Crystal, Symmetry, Case, Functional, Volume [Å³/atom]
monoclinic Pd2Ra3BaO6, "C2, no. 5", -, GAM, 19.7
K2PbHfTe4, P2/m, at 1 GPa, r²SCAN+rVV10, 33.5